With r²SCAN+rVV10 with HSE06 band edges, we obtain for C2/m CuAl(001) on Pn-3m Ag2O(110) (remark: this method failed a lab check: a barrier's change between two metals on one substrate) an electron barrier of 0.0187 eV and a hole barrier of 1.01 eV.

With r²SCAN+rVV10, we obtain for I41/amd WB(001) on Fm-3m Cu(100), fit 3 a work of separation of 4.08 J/m², a shortest distance across of 2.07 Å and a contact potential of -0.0258 eV.

With r²SCAN+rVV10, we obtain for I41/a CaZnF4(001) on C2/c BiVO4(010) a work of separation of 1.30 J/m², a shortest distance across of 2.43 Å and an interface dipole of -0.275 eV.

With r²SCAN+rVV10, we obtain for I41/amd Mo2N(001) on Pnma MoO3(100) (remark: this method failed a lab check: work of separation) a work of separation of 1.68 J/m².

Calculations on P42/mnm TiO2(100) on Fm-3m PbTe(100) with r²SCAN+rVV10 with HSE06 band edges yield a valence offset (film less substrate) of -3.14 eV and a conduction offset (film less substrate) of -0.152 eV.

With r²SCAN+rVV10, we obtain for I41/amd Sn(110) on Fm-3m YP(100) a work of separation of 0.770 J/m², a shortest distance across of 2.77 Å and a contact potential of 0.564 eV.

With r2SCAN, we obtain for amorphous ZrO2 with a GaNi metal gate (remark: a learned potential made the glass; this method failed a lab check: effective work function on HfO₂) an effective work function of 4.06 eV.

With r²SCAN+rVV10 with HSE06 band edges, we obtain for GaSb (110) (F-43m) on top of Sc2Se3 (001) (Fddd) a valence offset (film less substrate) of 1.00 eV and a conduction offset (film less substrate) of 0.369 eV.

With r²SCAN+rVV10 with HSE06 band edges, we obtain for Li3PO4 (100) (Pnma) on top of Ca4Bi2O (001) (I4/mmm) a valence offset (film less substrate) of -5.12 eV and a conduction offset (film less substrate) of 1.93 eV.

With r²SCAN+rVV10, we obtain for Cu (111) (Fm-3m) with a Ti3SiC2 (0001) (P63/mmc) overlayer, fit 2 a work of separation of 4.18 J/m², a shortest distance across of 2.45 Å and a contact potential of -0.0872 eV.

Calculations on a Pd (111) (Fm-3m) contact to B (10-11) (R-3m) with r²SCAN+rVV10 with HSE06 band edges (remark: this method failed a lab check: a barrier's change between two metals on one substrate) yield an electron barrier of 1.68 eV and a hole barrier of 0.370 eV.

Calculations on F-43m InSb(110) on Fm-3m Mg2Sn(110) with r²SCAN+rVV10 with HSE06 band edges yield a valence offset (film less substrate) of -0.524 eV and a conduction offset (film less substrate) of -0.348 eV.

Calculations on Pmn21 Ag3PS4(010) on R-3 BaSnF6(11-20) with r²SCAN+rVV10 with HSE06 band edges yield a valence offset (film less substrate) of 4.87 eV and a conduction offset (film less substrate) of -0.589 eV.

Calculations on AlInN2 (100) (Pmc21) [wurtzite (11-20)] on top of InGaAs2 (112) (P-4m2) [zincblende (110)] with r²SCAN+rVV10 with HSE06 band edges yield a valence offset (film less substrate) of -1.35 eV and a conduction offset (film less substrate) of 0.606 eV.

With r²SCAN+rVV10 with HSE06 band edges, we obtain for Ta2O5 (100) (C2/c) on top of MgAl2O4 (111) (Fd-3m) a valence offset (film less substrate) of -1.02 eV and a conduction offset (film less substrate) of -3.61 eV.

Calculations on LiAlSi (110) (F-43m) with a TaB (010) (Cmcm) overlayer with r²SCAN+rVV10 (remark: this method failed a lab check: work of separation) yield a work of separation of 3.70 J/m².

With r²SCAN+rVV10 with HSE06 band edges, we obtain for BaZnOS (110) (Cmcm) on top of AgInSe2 (101) (I-42d) a valence offset (film less substrate) of -0.250 eV and a conduction offset (film less substrate) of 2.25 eV.

Calculations on LaCuO3 (01-12) (R-3c) with a PtAl (100) (P213) overlayer with r²SCAN+rVV10 yield a work of separation of 3.99 J/m², a shortest distance across of 1.75 Å and a contact potential of -1.82 eV.

With r²SCAN+rVV10, we obtain for Hf5Ge3 (10-10) (P63/mcm) with a Pt (110) (Fm-3m) overlayer a work of separation of 5.81 J/m², a shortest distance across of 2.46 Å and a contact potential of 1.69 eV.

Calculations on NiPS3 (001) (C2/m) with a Li (110) (Im-3m) overlayer with r²SCAN+rVV10 yield a shortest distance across of 2.36 Å and an interface dipole of -1.61 eV.

With r²SCAN+rVV10 with HSE06 band edges, we obtain for a Re (0001) (P63/mmc) contact to CaAgP (10-10) (P-62m) (remark: this method failed a lab check: a barrier's change between two metals on one substrate) an electron barrier of -0.106 eV and a hole barrier of 0.247 eV.

Calculations on Ccce AuSn4(001) on I41/amd ZrSiO4(100) with r²SCAN+rVV10 (remark: this method failed a lab check: work of separation) yield a work of separation of 0.511 J/m².

With r²SCAN+rVV10 with HSE06 band edges, we obtain for a Cu2SnTe3 (101) (Imm2) contact to BN (0001) (P63/mmc) (remark: this method failed a lab check: a barrier's change between two metals on one substrate) an electron barrier of 3.13 eV and a hole barrier of 2.39 eV.

Calculations on W (110) (Im-3m) with a Ta (110) (Im-3m) overlayer with r²SCAN+rVV10 yield a work of separation of 7.13 J/m², a shortest distance across of 2.82 Å and a contact potential of 0.151 eV.

Calculations on a WSi2N4/In2Se3-tet heterobilayer with r²SCAN+rVV10 with HSE06 band edges (remark: this method failed a lab check: barrier for holes) yield a hole barrier from the lower sheet into the upper of 0.211 eV.

With r²SCAN+rVV10, we obtain for CuNbTe2 (copper niobium telluride) (space group No. 11) a work of adhesion to Mg(0001) by r2SCAN+rVV10 of 0.72 J/m², an energy of the interface with Mg(0001) by r2SCAN+rVV10 of 0.39 J/m² and a wetting ratio with Mg(0001) by r2SCAN+rVV10 of 0.506.

With r²SCAN+rVV10 with HSE06 band edges, we obtain for a CH/MoSi2N4 heterobilayer an electron barrier from the lower sheet into the upper of 2.56 eV.

With r²SCAN+rVV10, we obtain for Fm-3m Xe(110) on P2/c GdTaO4(11-1), fit 3 a work of separation of 0.143 J/m², a shortest distance across of 3.42 Å and an interface dipole of -0.0758 eV.

With r²SCAN+rVV10, we obtain for ZnSe (110) (F-43m) with a KI (110) (Fm-3m) overlayer a work of separation of 0.268 J/m², a shortest distance across of 2.81 Å and an interface dipole of -1.44 eV.

With r²SCAN+rVV10, we obtain for the Ru (0001)/MoN-terminated MoN (11−20) interface a work of separation of 4.41 J/m², a work of adhesion (at most twice the metal's surface energy) of 4.41 J/m², a contact angle of 68.9 degrees and a spacing of 1.89 Å.

With r²SCAN+rVV10 with HSE06 band edges, we obtain for FeSi (100) (P213) on top of MoTe2 (0001) (P63/mmc) a valence offset (film less substrate) of 0.124 eV and a conduction offset (film less substrate) of 0.371 eV.

Calculations on Hf3Al3C5 (0001) (P63/mmc) with an Au (111) (Fm-3m) overlayer with r²SCAN+rVV10 yield a work of separation of 3.21 J/m², a shortest distance across of 2.46 Å and a contact potential of 2.03 eV.